First-principles data

one Zr atom on free-standing monolayer 1T-TiS2 with one S vacancy in the upper face by r2SCAN+rVV10 (remark: not checked against measurements; the atom pulls one of the sheet's from its place; assumes that the spin changes freely; a lower state that displaces an atom of the sheet isn't counted) => barrier to pass through the sheet from its deepest site 1.30 eV
lone scandium atom on a free-standing one-layer 1H-MoTe$_2$ membrane with one vacant Te column (two Te atoms missing) by r2SCAN+rVV10 (remark: not checked against measurements; leaving the opening costs more; at its deepest site the atom has taken the place of one Mo, which it pushed off) => barrier to pass through the sheet from its deepest site 1.10 eV
one Re atom on free-standing monolayer InSe with one Se vacancy in the upper face by rev-vdW-DF2 on r2SCAN+rVV10 geometries (remark: not checked against measurements; assumes that the spin changes freely; leaving the opening costs more) => barrier to pass through the sheet from its deepest site 2.65 eV
individual Sc atom on a free-standing 1H-MoSe$_2$ monolayer in which O occupies one Se site of the upper Se plane by RPBE on r2SCAN+rVV10 geometries (remark: not checked against measurements) => barrier to pass through the sheet from its deepest site 2.58 eV
lone indium atom on a free-standing one-layer 1H-MoTe$_2$ membrane with one vacant Te column (two Te atoms missing) by rev-vdW-DF2 on r2SCAN+rVV10 geometries (remark: not checked against measurements; the top is a crossing of two electronic states; assumes that the spin changes freely; leaving the opening costs more; at its deepest site the atom has taken the place of one Mo, which it pushed off) => barrier to pass through the sheet from its deepest site 1.13 eV